crystal & symmetry & method & remark & net spin moment [μB/atom] \\
\hline
FrLaS2 & R3m & r²SCAN+rVV10 & - & 0.00 \\
Cs2ZrF6 & #164 & r²SCAN0 & - & 0.00 \\
V2SnSb3 & #63 & r2SCAN & - & 0.00 \\
PbTa2S2 & #187 & r²SCAN+rVV10 & the magnetic order is undecided & 0.19 \\